First-principles data

clean (-111) face of HfO2 in the monoclinic phase, surface Hf atom (bonded to 6 O, and to N of the adsorbate; 0.8 Å below the adsorbate-free surface's top heavy atom; one of 2 alike) beside intact adsorbed Ta(NMe2)5, coverage 0.76 per nm² / r2SCAN ΔSCF on r2SCAN+rVV10 geometries (remark: its lab check passed, but had no case like this; partly dissociated, with a bond stretched by over 18%; less sure for a transition metal in a compound) / Hf 4f7/2 binding energy shift relative to the substrate peak -0.12 eV / initial-state term of ΔEB(Hf 4f7/2) relative to the substrate line -0.08 eV / relaxation contribution to the Hf 4f7/2 chemical shift with respect to the substrate peak -0.04 eV